With DD-RSH-CAM with spin-orbit coupling, we obtain for AgAlSiTe₄ (space group I4̄) a calculated energy by which the lowest direct gap exceeds the band gap with the DD-RSH-CAM functional of 0.59 eV. With DFT (r2SCAN), we obtain for the Y₆PtS₅ (131) surface (space group C2/m) an electron work function of 2.73 eV. Calculations on TiP-type HfAs with DFT (r2SCAN) yield a bulk modulus of 135 GPa. With DFT (r2SCAN), we obtain for Cr₂GaC (space group P6₃/mmc) a spin polarization of the current (negative for minority spin) of 0.00 %, a minimum directional plasma frequency of 1.32 eV, a highest Drude plasma frequency along any direction of 2.86 eV, a resistivity scaling figure of merit ρ_0 × λ of 25.5 10⁻¹⁶ Ω m², a resistivity times electron mean free path along the axis where the product is smallest of 19.9 10⁻¹⁶ Ω m² and a ρλ along the worst axis of 58.0 10⁻¹⁶ Ω m². With r2SCAN+rVV10, we obtain for the K₃In₄Bi₄ (011) surface (space group Immm) an electron work function of 3.44 eV. Calculations on ZnGaPS (space group R3m) with r2SCAN+rVV10 yield a heat of formation of -0.72 eV per atom. Calculations on ZrAgZn (space group P6₃/mmc) with DFT (r2SCAN) yield a plasma energy ħω_p (r2SCAN) of 4.68 eV, a line resistivity at 8 nm linewidth and 300 K (square cross-section, r2SCAN) of 17.3 uOhm cm, a Ziman resistivity ρ_e-ph at T = 77 K (r²SCAN) of 6.01 uOhm cm, a τ_Drude(300 K) of 6.78 fs, a phonon-limited temperature coefficient of resistivity α (r2SCAN, 300 K) of 0.351 % per K and a ratio of the largest to the smallest principal resistivity calculated with r2SCAN of 6.07. With DFT (r2SCAN), we obtain for KCO₂N₅ (space group P2₁/c) a heat of formation of -0.13 eV per atom. With hybrid DFT (HSE06), we obtain for MgHg₄Te₅ (space group I4̄m2) a phonon mean free path at which the normalized cumulative κ_L reaches 0.5 (BTE with HSE06, T = 300 K) of 46.2 nm and a relative contribution of four-phonon processes to the scattering of heat-carrying modes at 300 K, from the Boltzmann transport equation with HSE06 of 36.4 %. Calculations on the Co₁₉Si₈B₄ (100) surface (space group C2) with DFT (r2SCAN) yield an electron work function of 4.81 eV. With DFT (r2SCAN), we obtain for the (110) surface of ZrNbN (space group P4/nmm) a surface energy of 1.90 J m⁻². With evGW0 from r2SCAN, we obtain for Al₂CS (space group R3̄m) a minimum direct band gap (evGW0) of 4.74 eV. With DFT (r2SCAN), we obtain for BaZn₂BeO₄ (space group I4̄2m) a magnetic moment per atom of 0.00 μ_B/atom. With DFT (r2SCAN), we obtain for Ca₆Rh₂In (space group Immm) a maximum atomic magnetic moment μ_max of 0.06 μ_B, a volume magnetization μ_0M of 0.00 T and an abs((N_↑ − N_↓)/(N_↑ + N_↓)) at E_F of 0.00 %. With DFT (r2SCAN), we obtain for Fe₅Ga (space group Cmmm) a maximum atomic magnetic moment μ_max of 2.82 μ_B, a volume magnetization μ_0M of 2.11 T, an abs((N_↑ − N_↓)/(N_↑ + N_↓)) at E_F of 34 % and an energy advantage of parallel spin alignment over the best alternative arrangement of 82 meV per magnetic atom. With r2SCAN+rVV10, we obtain for Al₂SeS₂ (space group I4₁md) a bulk modulus of 34 GPa.